With rev-vdW-DF2, we obtain for CH3 adsorbed on Pt(111) a minimum adsorbate–surface C–Pt distance of 2.07 Å and a C-H bond length of the adsorbed species of 1.10 Å.